{"compound": "AgAuPd2V2", "space_group": "C2, monoclinic", "method": "WC", "remark": "doubtful: it includes the strain energy of another functional's geometry", "energy of mixing from VPdAu and VPdAg in the C2/c structure [meV/atom]": -5.093}